crystal  space group  case  functional  average lattice parameter a referred to the host unit cell [Å]
Ge  Fd-3m  ordered alloy formed by replacing 1 out of every 16 Ge atoms with Ga, cell formula Ge15Ga, SG R3m, charge 0  PBEsol  5.675